Calculated properties

formula, symmetry, system, functional, maximum local magnetic moment (PBEsol+U+V) [μ_B]
LiNbO3-type MnTiO₃, -, element: Mn, PBEsol+U+V (U and V by linear response), 4.18
Ca₂MnWO₆, "R3, rhombohedral", -, PBEsol+U+V (U and V by linear response), 4.15